Simulation summary

When Ga_Ge (site 3 of 9) in ordered Ge0.9Si0.1 (No. 8) (on 1 of 27 sublattice sites) is calculated with LDA, the cell parameter a is 6.863 Å, the b-axis lattice constant is 3.961 Å, the lattice constant c is 16.36 Å, the average distance from the dopant site to its 4 nearest neighbors is 2.414 Å and the relative change in volume per atom is 0.023 %.

When C_N (site 3 of 4) in Si2GeN4 (No. 11) (on 1 of 16 sublattice sites) is calculated with PBE, the cell parameter a is 7.789 Å, the b-axis lattice constant is 2.998 Å, the lattice constant c is 7.861 Å, the average distance from the dopant site to its 3 nearest neighbors is 1.853 Å and the relative change in volume per atom is 1.156 %.